underdense amorphous InGaZnO₄ of density 4.75 g/cm³, O atom (bonded to 3 In; 3.11 Å from the defect) at interstitial H (charge -1; as H on metal; nearest metals Ga at 1.6 Å, Zn at 2.1 Å, Ga at 3.2 Å, Zn at 3.4 Å and In at 3.7 Å) by r2SCAN (remark: such values missed their lab check; a learned potential made the glass; usually not the lowest form at this charge) -> C_Q(¹⁷O) 5.13 MHz, ηQ 0.47